DFT results

anti-K2NiF4-type Ca$_4$P$_2$O, (100) slab, film 11.3 angstroms in thickness by r2SCAN+rVV10 => conduction band minimum below the vacuum level 2.66 eV
AlB3N4, sheet by PBEsol => conduction band minimum below the vacuum level 1.48 eV
monoclinic Ga$_3$AlN$_2$P$_2$ in Cm, (010) slab, film 8.8 angstroms in thickness by HSE06@PBE => conduction band minimum below the vacuum level 3.65 eV
portlandite CaH$_2$O$_2$, 2D form, 4-layer slab by PBE+D3(BJ) => conduction band minimum below the vacuum level 1.14 eV
GeSi5 in Imm2, (100) surface, 7.7 Å film, hydrogen-capped by WC => conduction band minimum below the vacuum level 3.54 eV
monoclinic InAlS$_3$ in Cm, 2D form, 3-layer slab by PBE+D3(BJ) (remark: doubtful) => conduction band minimum below the vacuum level 5.47 eV
stishovite (SiO2) in P42/mnm, (110) surface, 8.9 Å film by PBEsol => conduction band minimum below the vacuum level 4.16 eV; vs expt.: SiO2 (phase not stated): electron affinity 0.9 eV
LiAgTe in F-43m, (110) surface, 6.9 Å film by PBE+D3(BJ) => conduction band minimum below the vacuum level 3.53 eV
rhombohedral Bi2Se3 in R-3m, sheet, 2 layers by PBE+D3 => conduction band minimum below the vacuum level 5.08 eV
SrCa4S5 in R-3m, (11-20) surface, 4.0 Å film by PBEsol => conduction band minimum below the vacuum level 2.00 eV
wurtzite InN in P63mc, (10-10) surface, 12.4 Å film by PBE => conduction band minimum below the vacuum level 4.91 eV; vs expt.: InN (P63mc): electron affinity 5.7 eV
orthorhombic ZnAs, (001) slab, film 11.5 angstroms in thickness by PBE+D3 => conduction band minimum below the vacuum level 4.12 eV
ZnO in F-43m, (110) surface, 9.8 Å film by RPBE => conduction band minimum below the vacuum level 4.60 eV; vs expt.: ZnO (phase not stated): electron affinity 4.1 eV (from conduction band level relative to vacuum)
OsSe2 in Pnnm, (010) surface, 14.9 Å film by r2SCAN => conduction band minimum below the vacuum level 5.04 eV
tetragonal Al$_5$P$_3$Sb$_2$ in I$\bar{4}$m2, (100) slab, film 4.1 angstroms in thickness by PBE => conduction band minimum below the vacuum level 3.90 eV
cuprite-type Ag$_2$O, (111) slab, film 8.1 angstroms in thickness by HSEsol => conduction band minimum below the vacuum level 4.27 eV
rhombohedral CdP$_2$SnS$_6$ in R$\bar{3}$, 2D form, thickness 1 layer by PBE+D2 => conduction band minimum below the vacuum level 3.79 eV
trigonal CuInO$_2$ in P3m1, (11$\bar{2}$0) slab, film 3.4 angstroms in thickness by PBEsol => conduction band minimum below the vacuum level 4.22 eV
zincblende BP, (110) slab, film 11.3 angstroms in thickness by vdW-DF-C09 => conduction band minimum below the vacuum level 5.25 eV
trigonal Mg$_3$SSe$_2$ in P$\bar{3}$m1, (10$\bar{1}$0) slab, film 6.6 angstroms in thickness by LDA => conduction band minimum below the vacuum level 3.73 eV
orthorhombic TiO$_2$ in Pnma, (001) slab, film 9.0 angstroms in thickness by SCAN => conduction band minimum below the vacuum level 3.91 eV; vs expt.: TiO2 (phase not stated): electron affinity 4.2 eV (approximate, solar cell photoanode)
CuPt-ordered InGaSb$_2$, (11$\bar{2}$0) slab, film 8.9 angstroms in thickness by LDA => conduction band minimum below the vacuum level 4.17 eV
monoclinic HfSSe in P2$_1$/m, 2D form, 2-layer slab by PBE+D3(BJ) => conduction band minimum below the vacuum level 5.08 eV
cubic Cs$_2$SiF$_6$ in Fm$\bar{3}$m, (110) slab, film 9.4 angstroms in thickness by PBEsol => conduction band minimum below the vacuum level 1.35 eV